unsupported (101) nanosheet comprising 6 cationic layers of t-Hf0.5Zr0.5O2 (P42/nmc), indexed on a 3.6 × 3.6 × 5.2 Å cell, Hf and Zr in alternate planes, bare, doped with 2 Nd for Hf and 1 O vacancy per 45 Å² cell, dopants in the middle layers by one-shot HSE06 on r2SCAN+rVV10 orbitals and geometries (remark: not checked against measurements; includes the doped film's leaving its phase) -> Nd doping energy relative to hexagonal Nd2O3 as reactant and monoclinic HfO2 as product -0.723 eV per Nd